Crystal, Symmetry, System, Method, Remark, Result
Y6Pt13Ga4, #229, "nickel at the platinum position (next to 6 Y), 1 of 26 replaced", r²SCAN, -, unit-cell edge length a 9.485 angstrom; mean dopant–neighbour distance over the 6 closest atoms 2.816 angstrom; relative variation of the volume per atom -0.370 %
EuCuOSe(100) slab, #129, film thickness 3.9 Å, r²SCAN, -, magnetic moment per atom 1.58 μ_B/atom
La2Cu2Ga, #71, -, HSE06, -, calculated band gap 0.00 eV
MgYPdAu, -, "(110) film, about 12 Å thick, with Zn for the outermost Au", PBEsol, -, avg. NN distance rNN 2.806 angstrom; thickness t measured between outermost atomic centres 9.789 angstrom; first-neighbor distance from a substitutional site to the film's host atoms 2.851 angstrom
SrAgAl6, #123, -, PBEsol, -, cell volume per atom 20.4 A^3/atom
ordered Cd3SnS2Te1.5Se0.5, #42, -, r²SCAN, doubtful: the cell and its end members may not have kept one structure, ΔH_mix relative to Cd3SnS2Se2 (Pmm2) and Cd3SnS2Te2 (Pmm2) 4.324 meV per atom
trirutile zinc tantalate(100) slab, -, film thickness 7.1 Å, HSE06, -, surface formation energy 0.97 J/m2
Ta5Ru6Ni, #71, "neutral antisite nickel on the ruthenium sublattice (next to 1 Ni, 5 Ru and 7 Ta), 24-atom host supercell, chemical potentials taken from the elemental phases", SevenNet-0 (machine-learned potential), -, ΔEf 0.59 eV
CuCd2GaS4, #121, -, PET-OMat-S (machine-learned potential), -, cell volume per atom 22.4 A^3/atom
RbKCdO2, #107, -, PBEsol, -, CBM effective mass 0.67 m₀
LaYCu2O2Te2, P4mm, "neutral O vacancy, 32-atom cell, from the pure elements", MACE-MPA-0+D3(BJ) (machine-learned potential), -, ΔEf 5.71 eV
BaSrCdPBi(110) slab, #36, film thickness 13.3 Å, SCAN, -, calculated band gap 0.66 eV
ZnIn2VO6, P1, "neutral V-on-In antisite (site 1 of 2), 30-atom cell", r²SCAN, -, mean outward relaxation of the nearest neighbours around the defect -0.129 angstrom; maximum atomic displacement in the host lattice 0.185 angstrom
Ta7NbAu4, I4mm, -, r²SCAN, -, DOS within ~0.4 eV of EF 0.654 states/eV per atom; ΔH_mix relative to Nb2Au (P4/nmm) and Ta2Au (P4/nmm) 0.726 meV per atom
eta2-AlCu, -, "palladium at the copper position (site 2 of 3), 1 of 15 replaced", v2-sregTM, -, DOS within ~0.4 eV of EF 0.203 states/eV per atom
Sr2Rh4Sn3Sb, P-4m2, "neutral Rh vacancy (site 1 of 3), 30-atom cell", HISS, -, DOS within ~0.4 eV of EF 0.364 states/eV per atom
ScTa2Ru(010) slab, #71, film thickness 4.5 Å, r2SCAN+SOC, -, electron work function 4.09 eV
Ni2CuSn4, #166, -, PBEsol+DMFT, -, largest persistent d-electron local moment in the paramagnet 0.030 μB; maximum short-time (τ = 0) d-shell moment 0.947 μB; quasiparticle mass enhancement 1.100
MgB, R-3m, "(11-20) surface, 4.7 Å film", PBEsol, -, electron work function 3.82 eV
Sc4C3, I-43d, "Nb substituting for Sc, 1 in 16", HSE06, -, calculated maximum gap around the Fermi energy 0.597 eV; calculated E_LUMO − E_HOMO 0.000 eV
HfFe5, #216, "zirconium at the hafnium position, 1 of 4 replaced", HSE06, -, DOS within ~0.4 eV of EF 0.233 states/eV per atom; electron spin polarization in an energy window around EF 25.42 %; M_tot per cell 48.58 μB; maximum local spin moment 3.134 μB
Sc6Au5Ga(010) slab, #65, film thickness 14.3 Å, HSE06, -, calculated band gap 0.00 eV
YMn4Si2, Cmmm, -, optB88-vdW, -, DOS within ~0.2 eV of EF 0.651 states/eV per atom
PtNi3(100) slab, #139, film thickness 5.4 Å, HSE06, doubtful: it includes the strain energy of another functional's geometry, surface formation energy 1.58 J/m2
SrPd4Bi2, -, "thin (001)-oriented layer, film thickness ~11 Å, plane indexed on the ordered lattice, Sn replacing the outermost Bi atoms", HSE06, -, DOS within ~0.2 eV of EF 0.407 states/eV per atom
Hf2Ti2Al3, Cmmm, "neutral Hf vacancy, 28-atom cell", r2SCAN+SOC, -, DOS within ~0.4 eV of EF 0.677 states/eV per atom
WMo2S6, #8, "neutral vacancy on the sulfur sublattice (site 2 of 4), 36-atom host supercell, chemical potentials taken from the elemental phases", HSE06+D3(BJ), doubtful: it includes the strain energy of another functional's geometry, ΔEf 3.82 eV
Sc6ZnGeN8, #111, -, DD-RSH-CAM, -, calculated maximum gap around the Fermi energy 3.393 eV; calculated E_LUMO − E_HOMO 3.393 eV
CoTiRhSe4, #8, -, HSE06, -, maximum local spin moment 1.892 μB
ThSi2-type yttrium disilicide(110) slab, #141, film thickness 5.5 Å, PBEsol, -, surface formation energy 0.96 J/m2
scandium vanadate, #15, "indium at the vanadium position, 1 of 4 replaced", r²SCAN, -, M_tot per cell 2 μB; maximum local spin moment 0.647 μB
BaAuZn2Si, I4mm, -, PBEsol, -, C33 104.0 GPa; C44 43.69 GPa; Hill-averaged Poisson ratio 0.295; polycrystalline P-wave velocity 3.891 km/s; polycrystalline transverse sound velocity 2.100 km/s; θD from the mean sound velocity 254.1 K